Calculated properties

crystal, space group, system, functional, remark, electron affinity [eV]
As5BGa2In2(11-20) surface, "R3m, No. 160", 6.0 Å film, v2-sregTM, -, 4.5
BeP2, P21/c, "(001) surface, 3.4 Å film", PBEsol, -, 4.6
RbNaSe, P4/nmm, "(100) surface, 7.2 Å film", MGGAC, -, 1.4
BaZrF6 (barium fluorozirconate), "Cmme, No. 67", "(1 1 0)-oriented surface, 9.5 Å film", r2SCAN+D3(BJ)-ATM, -, 1.9
RbMgSb, P4/nmm, "(100) surface, 17.0 Å film", HSE06, -, 2.3
S2Sb, -, 2D sheet, r2SCAN+D4, -, 3.3
RbCaCl3 (rubidium calcium trichloride), "P4/mbm, No. 127", "(1 0 1)-oriented surface, 4.4 Å film", r2SCAN, -, 1.2
KNaRbSb(1 1 0) surface, "F-43m, No. 216", 14.4 Å film, MS2, -, 1.6
Ba2MgP2, Cmc21, "(100) surface, 8.9 Å film", PBEsol, -, 2.5
ordered Sn0.25Ge0.75(1 1 0) surface, "Pmm2, No. 25", "10.6 Å film, hydrogen-capped", BLYP, -, 3.5
AuH2Li(11-20) surface, "R-3m, No. 166", 11.0 Å film, mBEEF, -, 3.8
MgPb2S3(11-20) surface, "P-3m1, No. 164", 12.0 Å film, PBEsol, "doubtful: the cells may differ in a second way, such as a distortion that only some of them made, so their differences needn't come from the stated change", 3.6
Cl6CsHgTl(11-20) surface, "P312, No. 149", 13.7 Å film, N12-SX, -, 4.5
Cu2CdGeSe4 (copper cadmium germanium selenide), "Pmn2_1, No. 31", "(1 1 0)-oriented surface, 10.4 Å film", PBEsol+D3(BJ), -, 4.2
CdPb5S6(10-10) surface, "P-3m1, No. 164", 7.1 Å film, HISS+SOC, -, 4.2
BaCd2Cs2O4(0 1 0) surface, "C2/m, No. 12", 5.9 Å film, PBEsol, -, 1.9